Computed values

| crystal | symmetry | system | functional | result |
|---|---|---|---|---|
| GeF2 | Pnma, No. 62 | +3% biaxial strain in the (010) plane, other dimensions held | PBE+D3(BJ) | E_strain 0.669 meV per atom; mean in-plane stress (negative in compression) 0.736 GPa |
| NbSe2 | - | sheet, -1.2% biaxial strain in its plane | PET-MAD-S 1.6 (machine-learned potential) | E_strain 3.000 meV per atom; average in-plane stress (tensile positive) -1.152 N/m |
| ordered Zr0.25Ti0.75O2 | Cm, No. 8 | +3% biaxial strain in the (010) plane | CHGNet 0.3.0 (machine-learned potential) | E_strain 13.01 meV per atom; mean in-plane stress (negative in compression) 5.316 GPa |
| CoNiCu | P3m1 | -2.4% uniaxial strain along [11-20], other dimensions held | EAM (force field) | E_strain 6.282 meV per atom; uniaxial stress (tension positive) -7.809 GPa |